Calculated properties

[RPBE//rev-vdW-DF2] HCOO(ads) → CO₂(ads) + H(ads) on the Mo(321) surface (remark: not checked against measurements): surface reaction energy ΔE, each adsorbate in its own cell = -0.02 eV
[RPBE//rev-vdW-DF2] the reaction Ru(Me-amd)2* + H* → Ru(Me-amd)* + HMe-amd* on Ru(10-11), HMe-amd: N,N'-dimethylacetamidine, Me-amd: N,N'-dimethylacetamidinate (remark: this method puts whole depositions too far uphill): surface reaction energy ΔE, each adsorbate in its own cell = 0.27 eV
[HSE06-D3(BJ)//r²SCAN+rVV10] a-SiO₂ with a surface OH coverage of 4.1 per nm², reaction O-[C4H12NSi]* + HfCp2Cl2 → O-Hf(C5H5)2Cl* + [C4H12NSi]Cl (HfCp2Cl2 = dichlorobis(cyclopentadienyl)hafnium) at a full inhibitor layer of bis(dimethylamino)dimethylsilane (bound by SiMe2(NMe2)2 + H* → SiC4H12N* + C2H7N; 2.1 per nm²), less one molecule per cell,, surface cell area 1.45 nm² (remark: not checked against measurements; one patch of a glass that a learned potential made; the reference layer relaxed to a lower form; the slab has a lower form): final-state energy with products adsorbed, relative to reactants at infinite separation = -0.07 eV, overall reaction energy, separated reactants to separated products = 0.19 eV